## CuZnPu2O8 [Cmmm, no. 65]
r²SCAN results
formation enthalpy: -2.13 eV per atom

## SrGdAgS3 [C2/m, no. 12]
r²SCAN results
principal component of the electric field gradient at the gadolinium site: 1.72 ×10²¹ V/m²
η of the EFG at Gd: 0.82
magnitude of e²qQ/h at the Gd site: 52.7 MHz
position of the highest-frequency peak in the gadolinium NQR spectrum: 29.1 MHz

## MnSn4 [I4/mmm]
r²SCAN results
closest Mn–Sn contact distance: 2.82 Å

## Cs2KGaP2 [Ibam, no. 72]
r2SCAN+rVV10 results
mean Bader effective charge Q_B of Cs: 0.69 e
mean Bader effective charge Q_B of K: 0.72 e
mean Bader effective charge Q_B of Ga: 0.75 e
mean Bader effective charge Q_B of P: -1.43 e

## Na4SnO3 [Cc, no. 9]
r²SCAN results
electron effective mass m_e* at 3° to [10−1]: 0.75 mₑ
electron effective mass m_e* at 4° to [101]: 1.2 mₑ

## Hf3Ga2Sb [Pbcm, no. 57]
r²SCAN results
product of resistivity and electron mean free path along the least favourable axis: 50.0 ×10⁻¹⁶ Ω m²

## Hf6IrTe2 [P-62m, no. 189]
r²SCAN results
width of the energy range where the principal components of Re ε differ in sign: 0.12 eV
avg. Im ε_inter for λ from 800 to 2500 nm: 36

## ZrRhSn [P-62m]
r²SCAN results
volume-specific absorption cross-section σ_abs/V of a small sphere in H₂O (400–700 nm): 9.5 μm²/μm³
volume-specific absorption cross-section σ_abs/V of a small sphere in H₂O (700–1350 nm): 3.6 μm²/μm³

## KCuCoSe3 [P21/m, no. 11]
r²SCAN results
volume-specific absorption cross-section σ_abs/V of a small sphere in H₂O (400–700 nm): 19 μm²/μm³
volume-specific absorption cross-section σ_abs/V of a small sphere in H₂O (700–1350 nm): 5.0 μm²/μm³

## RbTl2BSe3 [P21/m, no. 11]
HSE results
computed min. direct gap: 1.70 eV
computed band gap including spin-orbit coupling: 1.47 eV
computed smallest direct gap including spin–orbit coupling (SOC): 1.47 eV

## Bi3Se4 [C2/m]
r2SCAN+rVV10 results
volume-specific absorption cross-section σ_abs/V of a small sphere in H₂O (400–700 nm): 9.1 μm²/μm³
volume-specific absorption cross-section σ_abs/V of a small sphere in H₂O (700–1350 nm): 3.8 μm²/μm³

## Pd5AgAu2 [Pbam, no. 55]
r²SCAN results
average QTAIM atomic volume of Pd: 15.3 Å³
average QTAIM atomic volume of Ag: 14.8 Å³
average QTAIM atomic volume of Au: 17.5 Å³